Simulation summary

elementary step N$_{2}$H$_{4}$(ad) → NH$_{2}$NH(ad) + H(ad) on acac-modified Ru(0001) (ligand density 1.9 nm⁻²), 1.59 nm² cell, acac: acetylacetonate by rev-vdW-DF2 (remark: this method missed its lab check on clean surfaces' barriers; the barrier may be far too high, as the path may not begin at the reactant's lowest pose; any barrier to entering the layer is left out) → apparent activation energy relative to the gas-phase reactant -0.84 eV
surface reaction MoO$_{2}$Br$_{2}$_ads → MoO$_{2}$Br_ads + Br_ads on Mo(110) with 10.7 × 10¹⁴ cm⁻² of preadsorbed H, surface cell area 1.12 nm² by r2SCAN+rVV10//rev-vdW-DF2 (remark: the same calculation in rev-vdW-DF2 missed its lab check on clean surfaces' barriers; the layer rearranges into a higher form than its reference, and a lower one may exist) → apparent activation energy relative to the gas-phase reactant -4.71 eV, coverage-induced shift of the transition-state energy from its clean-surface value, both relative to the gas phase 1.04 eV